Simulation summary

| crystal | space group | system | theory | mean outward shift of the defect site's first shell of neighbours [Å] | largest shift of a host atom [Å] |
|---|---|---|---|---|---|
| Hf₅Ge₃N | P6₃/mcm | neutral V_Ge, calculated in a cell of 36 atoms | DFT-r2SCAN | -0.023 | 0.111 |